Computed values

the gas-phase ligand exchange GeCl4 + AlH3 → GeHCl3 + AlH2Cl | transition-state theory with Eckart tunneling on ωB97M-V//ωB97X-D3(BJ) (remark: not checked against measurements; part of the path wasn't followed, so the barrier may be higher; overstated, as the saddle lies below the reactants) | log10 of the high-pressure-limit rate constant (cm³ molecule⁻¹ s⁻¹) at 100 °C: -12.4 | log10 of the high-pressure-limit rate constant (cm³ molecule⁻¹ s⁻¹) at 200 °C: -12.5 | log10 of the high-pressure-limit rate constant (cm³ molecule⁻¹ s⁻¹) at 300 °C: -12.6 | log10 of the high-pressure-limit rate constant (cm³ molecule⁻¹ s⁻¹) at 400 °C: -12.6
gas-phase reaction HfI4 + SiH3OH → Hf(OSiH3)I3 + HI, second reactant: a molecular model of a lone silanol, in its smallest model; surface modeled: silica | transition-state theory with Eckart tunneling on PW6B95-D3(BJ)//ωB97X-D3(BJ) (remark: not checked against measurements) | log10 of the high-pressure-limit rate constant (cm³ molecule⁻¹ s⁻¹) at 100 °C: -14.5 | log10 of the high-pressure-limit rate constant (cm³ molecule⁻¹ s⁻¹) at 200 °C: -14.5 | log10 of the high-pressure-limit rate constant (cm³ molecule⁻¹ s⁻¹) at 300 °C: -14.4 | log10 of the high-pressure-limit rate constant (cm³ molecule⁻¹ s⁻¹) at 400 °C: -14.3
gas-phase reaction MoO2Br2 + Si(OH)(NH2)3 → MoO2(OSi(NH2)3)Br + HBr, second reactant: a molecular model of a silanol on nitride; surface modeled: silicon nitride | transition-state theory with Eckart tunneling on r²SCAN-D4//ωB97X-D3(BJ) (remark: not checked against measurements; another of the model's groups binds in the highest saddle, which may lie too low) | log10 of the high-pressure-limit rate constant (cm³ molecule⁻¹ s⁻¹) at 100 °C: -15.0 | log10 of the high-pressure-limit rate constant (cm³ molecule⁻¹ s⁻¹) at 200 °C: -15.5 | log10 of the high-pressure-limit rate constant (cm³ molecule⁻¹ s⁻¹) at 300 °C: -15.7 | log10 of the high-pressure-limit rate constant (cm³ molecule⁻¹ s⁻¹) at 400 °C: -15.9
gas-phase formation of In(SiH$_3$)Cl$_2$ and HCl from InCl$_3$ and SiH$_4$ by silylation | transition-state theory with Eckart tunneling on PW6B95-D3(BJ)//ωB97X-D3(BJ) (remark: not checked against measurements) | log10 of the high-pressure-limit rate constant (cm³ molecule⁻¹ s⁻¹) at 100 °C: -30.7 | log10 of the high-pressure-limit rate constant (cm³ molecule⁻¹ s⁻¹) at 200 °C: -26.9 | log10 of the high-pressure-limit rate constant (cm³ molecule⁻¹ s⁻¹) at 300 °C: -24.4 | log10 of the high-pressure-limit rate constant (cm³ molecule⁻¹ s⁻¹) at 400 °C: -22.5
the gas-phase silylation TaF5 + SiHCl3 → Ta(SiCl3)F4 + HF | transition-state theory with Eckart tunneling on CCSD(T)//ωB97X-D3(BJ) (remark: not checked against measurements; its basis overbinds saddles with such heavy atoms, so the barrier is probably too low) | log10 of the high-pressure-limit rate constant (cm³ molecule⁻¹ s⁻¹) at 100 °C: -40.6 | log10 of the high-pressure-limit rate constant (cm³ molecule⁻¹ s⁻¹) at 200 °C: -35.1 | log10 of the high-pressure-limit rate constant (cm³ molecule⁻¹ s⁻¹) at 300 °C: -31.6 | log10 of the high-pressure-limit rate constant (cm³ molecule⁻¹ s⁻¹) at 400 °C: -29.0
abstraction reaction AlCl3 + CH3 → AlCl2 + CH3Cl in the gas phase | transition-state theory with Eckart tunneling on r²SCAN-D4//ωB97X-D3(BJ) | log10 of the high-pressure-limit rate constant (cm³ molecule⁻¹ s⁻¹) at 100 °C: -28.1 | log10 of the high-pressure-limit rate constant (cm³ molecule⁻¹ s⁻¹) at 200 °C: -24.2 | log10 of the high-pressure-limit rate constant (cm³ molecule⁻¹ s⁻¹) at 300 °C: -22.0 | log10 of the high-pressure-limit rate constant (cm³ molecule⁻¹ s⁻¹) at 400 °C: -20.5
gas-phase protolysis RuCp2 + HCl → RuCpCl + CpH | transition-state theory with Eckart tunneling on r²SCAN-D4//ωB97X-D3(BJ) (remark: the same calculation in ωB97M-V missed its lab check on rates) | log10 of the high-pressure-limit rate constant (cm³ molecule⁻¹ s⁻¹) at 100 °C: -31.3 | log10 of the high-pressure-limit rate constant (cm³ molecule⁻¹ s⁻¹) at 200 °C: -27.0 | log10 of the high-pressure-limit rate constant (cm³ molecule⁻¹ s⁻¹) at 300 °C: -24.4 | log10 of the high-pressure-limit rate constant (cm³ molecule⁻¹ s⁻¹) at 400 °C: -22.6
gas-phase reaction CoCp(CO) + Si(OH)(OSiH3)3 → CoH(OSi(OSiH3)3)Cp(CO), second reactant: a molecular model of a lone silanol; surface modeled: silica | transition-state theory with Eckart tunneling on PBE0-D3(BJ)//ωB97X-D3(BJ) (remark: not checked against measurements; needs a change of spin, so may be far slower) | log10 of the high-pressure rate constant k$_∞$ (cm³ molecule⁻¹ s⁻¹) on the singlet potential energy surface at T = 100 °C: -30.2 | log10 of the high-pressure rate constant k$_∞$ (cm³ molecule⁻¹ s⁻¹) on the singlet potential energy surface at T = 200 °C: -27.7 | log10 of the high-pressure rate constant k$_∞$ (cm³ molecule⁻¹ s⁻¹) on the singlet potential energy surface at T = 300 °C: -26.0 | log10 of the high-pressure rate constant k$_∞$ (cm³ molecule⁻¹ s⁻¹) on the singlet potential energy surface at T = 400 °C: -24.8